formula & system & functional & result \\
\hline
abstraction RhCl(PF3)2(g) + SiH3(g) → Rh(PF3)2(g) + SiH3Cl(g) & - & ωB97X-D3(BJ) & Hirshfeld partial charge on the Rh atom of the first product 0.07 e; length of the new silicon–chlorine bond in the second reaction product 2.05 Å; Si-Cl Mayer BO (bond formed, product 2) 1.13; Hirshfeld partial charge q(Si) in the second product 0.34 e \\
the gas-phase abstraction Rh(acac)(cod) + OH → Rh(CH3C(O)CHC(CH2)O)(cod) + H2O & acac: acetylacetonate, cod: 1,5-cyclooctadiene & ωB97X-D3(BJ) & Hirshfeld partial charge on the Rh atom of the first product 0.34 e; length of the new oxygen–hydrogen bond in the second reaction product 0.96 Å; O-H Mayer BO (bond formed, product 2) 1.00; Hirshfeld partial charge q(O) in the second product -0.33 e \\